Crystal, Space group, System, Theory, Result
Ta₂SrBaO₇, Immm, temperature: 300 K, r2SCAN meta-GGA, median vg of heat-carrying phonons along the direction of lowest κ 2.0 km/s; τ_median of heat carriers along the axis of smallest κ 24 ps
Zn₄CdO₅, I-4m2, temperature: 300 K, r2SCAN meta-GGA, median vg of heat-carrying phonons along the direction of lowest κ 2.0 km/s; τ_median of heat carriers along the axis of smallest κ 30 ps
Nb₂O₅ (niobia), P2₁/m, temperature: 300 K, r2SCAN+rVV10, median vg of heat-carrying phonons along the direction of lowest κ 1.5 km/s; τ_median of heat carriers along the axis of smallest κ 6.5 ps
Rh₂MnTe₂Se₂, C2/m, temperature: 600 K, r2SCAN meta-GGA, median vg of heat-carrying phonons along the direction of lowest κ 1.0 km/s; τ_median of heat carriers along the axis of smallest κ 4.4 ps
KMnP, P4/nmm, at 600 K, r2SCAN meta-GGA, median group velocity of heat-carrying phonons along the direction of highest thermal conductivity 2.4 km/s; median relaxation time of heat-carrying phonons along the highest-κ direction 7.3 ps
BaRhSbO6, P312, at 600 K, r2SCAN meta-GGA, median group velocity of heat-carrying phonons along the direction of highest thermal conductivity 1.9 km/s; median relaxation time of heat-carrying phonons along the highest-κ direction 3.9 ps
Ba3OTe2, Pnma, at 300 K, r2SCAN+rVV10, median group velocity of heat-carrying phonons along the direction of highest thermal conductivity 1.2 km/s; median relaxation time of heat-carrying phonons along the highest-κ direction 8.4 ps
ZnYCsSe₃, Cmcm, temperature: 600 K, r2SCAN+rVV10, median group velocity of heat-carrying phonons along the direction of highest thermal conductivity 1.4 km/s; median relaxation time of heat-carrying phonons along the highest-κ direction 3.7 ps
LaOBr, P4/nmm, at 600 K, r2SCAN meta-GGA, median group velocity of heat-carrying phonons along the direction of highest thermal conductivity 2.0 km/s; median relaxation time of heat-carrying phonons along the highest-κ direction 3.6 ps
beta-nickelous oxalate, -, temperature: 300 K, r2SCAN+U, median vg of heat-carrying phonons along the direction of lowest κ 2.5 km/s; τ_median of heat carriers along the axis of smallest κ 7.5 ps
Mn(SeO₃)₂ (manganese(IV) selenite), P2₁/c, temperature: 600 K, r2SCAN+U, median vg of heat-carrying phonons along the direction of lowest κ 1.8 km/s; τ_median of heat carriers along the axis of smallest κ 11 ps
Rb2NaAlAs2, Ibam, at 300 K, r2SCAN+rVV10, median vg of heat-carrying phonons along the direction of lowest κ 1.2 km/s; τ_median of heat carriers along the axis of smallest κ 16 ps
IrS4, P21/c, at 300 K, r2SCAN+rVV10, median group velocity of heat-carrying phonons along the direction of highest thermal conductivity 2.8 km/s; median relaxation time of heat-carrying phonons along the highest-κ direction 30 ps
BaTiO3, C2/c, at 300 K, r2SCAN meta-GGA, median group velocity of heat-carrying phonons along the direction of highest thermal conductivity 2.0 km/s; median relaxation time of heat-carrying phonons along the highest-κ direction 1.7 ps
MoInO₄, Cmmm, temperature: 600 K, r2SCAN+U, median group velocity of heat-carrying phonons along the direction of highest thermal conductivity 3.3 km/s; median relaxation time of heat-carrying phonons along the highest-κ direction 1.6 ps
W₂O₁₁P₂, Pnma, temperature: 600 K, r2SCAN meta-GGA, median vg of heat-carrying phonons along the direction of lowest κ 1.8 km/s; τ_median of heat carriers along the axis of smallest κ 14 ps
WAgSbO₆, P-31c, temperature: 300 K, r2SCAN meta-GGA, median vg of heat-carrying phonons along the direction of lowest κ 1.1 km/s; τ_median of heat carriers along the axis of smallest κ 5.8 ps
Cu₃Na₂Ge₄O₁₂, P-1, temperature: 300 K, r2SCAN meta-GGA, median vg of heat-carrying phonons along the direction of lowest κ 1.1 km/s; τ_median of heat carriers along the axis of smallest κ 5.6 ps
CaHI, P4/nmm, at 600 K, r2SCAN+rVV10, median group velocity of heat-carrying phonons along the direction of highest thermal conductivity 1.8 km/s; median relaxation time of heat-carrying phonons along the highest-κ direction 7.0 ps
VTe (vanadium monotelluride), P4/nmm, temperature: 600 K, r2SCAN+rVV10, median group velocity of heat-carrying phonons along the direction of highest thermal conductivity 1.5 km/s; median relaxation time of heat-carrying phonons along the highest-κ direction 9.4 ps
Bi₂HoO₄I, P4/mmm, temperature: 300 K, r2SCAN meta-GGA, median group velocity of heat-carrying phonons along the direction of highest thermal conductivity 1.7 km/s; median relaxation time of heat-carrying phonons along the highest-κ direction 10 ps
Zn3ScGaO6, R3m, at 600 K, r2SCAN meta-GGA, median vg of heat-carrying phonons along the direction of lowest κ 2.5 km/s; τ_median of heat carriers along the axis of smallest κ 21 ps
MnMgAsO₆, P-31c, temperature: 300 K, r2SCAN+U, median group velocity of heat-carrying phonons along the direction of highest thermal conductivity 3.3 km/s; median relaxation time of heat-carrying phonons along the highest-κ direction 5.4 ps
BaGe₄O₉ (barium tetragermanate), P321, temperature: 600 K, r2SCAN meta-GGA, median vg of heat-carrying phonons along the direction of lowest κ 1.9 km/s; τ_median of heat carriers along the axis of smallest κ 5.0 ps